Simulation summary

formula & system & functional & remark & ΔE vs. wurtzite (B4) [meV per formula unit] \\
\hline
Mg/Hf co-doped rocksalt Al$_{0.67}$Sc$_{0.33}$N with 4.17% Mg and 4.17% Hf on the cation sites & fully relaxed, single Al$_{28}$Sc$_{16}$Hf$_2$Mg$_2$N$_{48}$ SQS & PBEsol & the same calculation in r2SCAN+rVV10 missed its lab check & -3.4 \\